Calculated properties

minrecordite (CaZnC₂O₆), F(O) defect by r2SCAN with HSE06 band edges -> transition level ε(1+/0) measured from the VBM 3.76 eV, transition level ε(1+/0) measured down from the CBM 2.42 eV, transition level ε(0/1-) measured from the VBM 3.85 eV, transition level ε(0/1-) measured down from the CBM 2.33 eV